Simulation summary

BaSrZn2SiAl (P3m1)
functional: r2SCAN
remark: doubtful
direction-averaged Drude plasma frequency: 3.533 eV
in-plane Drude plasma frequency: 4.306 eV
unscreened plasma frequency along c: 0.601 eV
c-axis resistivity–mean free path product: 290.1 10⁻¹⁶ Ω m²

YPdSi2 (R-3m)
functional: r2SCAN
electronic DOS in a window of about ±0.2 eV centered on the Fermi energy: 0.327 states/eV per atom
avg. Fermi velocity vF: 6.578 10⁵ m/s
direction-averaged Drude plasma frequency: 4.806 eV
in-plane Drude plasma frequency: 4.913 eV
unscreened plasma frequency along c: 4.583 eV
directionally averaged resistivity–mean free path product: 15.36 10⁻¹⁶ Ω m²

Ag2PtNiO4 (P2/m), uniaxially strained by -3% along [010]
functional: BEEF-vdW
minimum optical phonon frequency ω_min at the Γ point (imaginary modes negative): 18.29 1/cm

AgRhMo6 (Pm-3)
functional: PBEsol
bulk modulus: 263 GPa